Simulation summary

- β-Ga2O3 in C2/m, Hf on Ga's site next to interstitial O, charge -1, on the Ga site with 6 O at 1.94 to 2.07 Å: r2SCAN net atomic charge from Bader analysis for one Ga atom 2.9 Å from the center of the defect 1.91 e, average Bader charge of 2 O atoms 3.1 Å from the defect center (lower-valued of 2 types at that distance) -1.33 e, O QTAIM charge (single atom, 3.1 Å from the defect centre, higher-valued of 2 site types there) -1.27 e, net atomic charge from Bader analysis for one Ga atom 3.5 Å from the center of the defect 1.99 e, average partial charge from Bader analysis of 2 oxygen atoms 3.6 Å away from the defect center -1.31 e, net atomic charge from Bader analysis for one Ga atom 3.9 Å from the center of the defect 1.99 e
- B2Zr in #191, vacancy-mediated migration of Ga, on Zr's site, paired with a vacancy of Zr: r2SCAN QTAIM charge of Ga in the ground-state configuration 0.61 e, μ(Ga) in the lowest-energy state 0 Bohr magnetons, defect relaxation volume in the ground state -2.1 Å^3, minimum Ga-B distance in the ground state 2.07 Å
- wurtzite GaN, Cu substitutional on Ga (CuGa), charge -2, atom: Ga with 4 N at 1.88 to 1.98 Å, 3.2 Å from the defect: r2SCAN Ga Bader charge q (ground state) 1.61 e, Δq_Bader(Ga) relative to the pristine bulk 0.00 e
- zincblende AsGa in #216, Cu-vacancy pair (CuGa–VAs), charge +1, atom: Ga with 3 As at 2.39 to 2.40 Å, 3.0 Å from the defect: r2SCAN Ga Bader charge q (ground state) 0.62 e, Δq_Bader(Ga) relative to the pristine bulk -0.05 e
- zinc-blende GaP in F-43m, Cd on Ga's site next to a vacancy of P, charge +2, atom: Ga with 3 P at 2.29 to 2.30 Å, 2.9 Å from the defect: r2SCAN Ga Bader charge q (ground state) 0.74 e, Δq_Bader(Ga) relative to the pristine bulk -0.06 e
- one Ga atom on free-standing monolayer 1H-MoTe2 with two Te vacancies, one in each face and as close as they can be, where it lands: r²SCAN+rVV10 atoms-in-molecules (AIM) charge on Ga 0.24 e, site-projected moment of Ga (Hirshfeld scheme) 0.03 Bohr magnetons, M_tot 1 Bohr magnetons, shortest Ga–Mo interatomic distance 2.96 Å
- CTa2 in #164, added Ga atom, having taken the site of one C, which it pushed off: r2SCAN partial charge on gallium from Bader analysis -0.83 e, magnetic moment on the Ga atom 0 Bohr magnetons, relaxation volume 14.9 Å^3, d_min(Ga-Ta) 2.37 Å, d_min(Ga-C) 2.49 Å
- B2Ta in #191, Ga substitutional on B (GaB): r2SCAN partial charge on gallium from Bader analysis -0.41 e, magnetic moment on the Ga atom 0 Bohr magnetons, relaxation volume 11.2 Å^3, d_min(Ga-B) 1.97 Å